First-principles data

1. Pd (110) [Fm-3m] on MgGeN2 (010) [Pna2_1]: r2SCAN+rVV10 (remark: this method failed a lab check: work of separation) separation work 2.26 J m⁻²
2. Ir (001)/Al2O3 (100) (β-gallia type) interface: r2SCAN+rVV10 (remark: this method failed a lab check: a work of adhesion's change between two substrates) ideal work of separation (W_sep) 0.82 J m⁻², work of adhesion (limited to the metal's work of cohesion) 0.82 J m⁻², angle of contact 140 °
3. TaS2 (0001) [P6_3/mmc] on SrTe (100) [Fm-3m]: r2SCAN+rVV10 minimum atom–atom distance between film and substrate 3.14 angstrom, interfacial dipole energy 1.50 eV
4. Pm-3m LaSn3(110) on Pnma P2O5(100): r2SCAN+rVV10 minimum atom–atom distance between film and substrate 2.56 angstrom, interfacial dipole energy 0.25 eV